First-principles data

formula; symmetry; system; method; remark; result
tetragonal Ca2Sn2AsP(110) slab; P4mm; 11.8 Å thick film; BEEF-vdW; -; density of states within about 0.2 eV of the Fermi level 0.290 states/eV per atom
tetragonal La4PtZn3; P4/mmm; neutral vacancy on the Pt sublattice, relative to the pure elements, supercell of 32 atoms; PBEsol; -; formation energy 2.2 eV
orthorhombic LiCe2O3H(100) slab; Immm; 6.9 Å thick film; HSE06; doubtful; electron affinity 1.7 eV
Ni3V2O8; Cmce; Bi substituting for Ni (site 1 of 2), 1 in 6; PBEsol; -; substitution energy 0.4 eV
orthorhombic Sr2Ni2S5O; Amm2; -; r2SCAN; doubtful: the cell and its end members may not have kept one structure; energy of mixing from SrNiO3 and SrNiS3 in the P63/mmc structure 61.46 meV/atom
hexagonal CeNi4B; P6/mmm; neutral vacancy on the B sublattice, cell size N_atoms = 36; r2SCAN; -; density of states within about 0.4 eV of the Fermi level 1.193 states/eV per atom
orthorhombic Cs3ReO5; Cmcm; N incorporated on the O sublattice (site 3 of 3), site fraction 1/20; r²SCAN+D3(BJ)-ATM; -; "net spin moment of the cell 1 μB; largest spin moment on one atom 0.686 μB"
BaAlSnH; -; slab model of the (11-20) surface, ~11 Å thick, indexed on the ordered crystal's axes; HISS; -; calculated smallest direct gap 0.984 eV
monoclinic Y4CuIn(010) slab; P2_1/m; 13.9 Å thick film; r2SCAN; -; work function 2.7 eV
trigonal ordered Mg0.5Cd0.5S; P3m1; Ag incorporated on the Cd sublattice (site 2 of 3), site fraction 1/9; PBEsol; -; substitution energy 2.0 eV
monoclinic RhBr3; C2/m; two-dimensional crystal, thickness 1 layer; HISS; -; ionization potential 7.8 eV
tetragonal Ba2Au3Zn4Ge; P-4m2; neutral Au self-interstitial, cell size N_atoms = 30; HISS; -; density of states within about 0.4 eV of the Fermi level 0.338 states/eV per atom